DFT results

CaLaPt4 (space group No. 12)
functional: HISS
average DOS within approximately ±0.4 eV of the Fermi level: 0.514 states/eV per atom

SrAu2AlSn (space group Imm2)
functional: DFT-PBEsol
remark: without LO-TO splitting
highest Γ-point phonon frequency: 334 1/cm

lead diselenide (space group No. 205), +2.4% biaxial strain in the (111) plane
functional: DFT-HSE06
a-axis lattice constant: 7.272 Å
ρ_calc: 6.323 g/cc
mean nearest-neighbour distance: 2.605 Å
minimum first-shell distance around Se: 2.358 Å
distance from Se to its farthest first-shell neighbor: 2.363 Å
perpendicular strain ε⊥ along the (111) normal: -3.522 %

Ge2Ir (space group No. 225)
functional: PET-OMat-S (machine-learned potential)
ΔEf: -0.3 eV atom⁻¹

FeMn4 (space group No. 87), at 8 GPa
functional: PET-OMat-S (machine-learned potential)
mean atomic volume: 11 Å³ per atom

Co8Pd (space group No. 139), +3% biaxial strain in the (001) plane
functional: DFT-r2SCAN
average DOS within approximately ±0.2 eV of the Fermi level: 0.759 states/eV per atom
spin polarisation near the Fermi level: -63.40 %
highest spin magnetic moment among all atomic sites: 2.005 μ_B
E(ε) − E(0): 11.31 meV per atom
mean in-plane stress σ∥ (positive = tensile): 4.917 GPa

SSe3Sr4 (space group No. 47)
functional: DFT-HSE06
theoretical minimum vertical band gap: 3.163 eV

ScCu2Au2Sn (space group Imm2)
functional: DFT-r2SCAN
ρ_calc: 11.04 g/cc
mean nearest-neighbour distance: 2.668 Å
a-axis lattice constant: 5.155 Å
b-axis lattice constant: 5.703 Å
c: 7.003 Å
average nearest-neighbor distance around Cu (CN = 6): 2.592 Å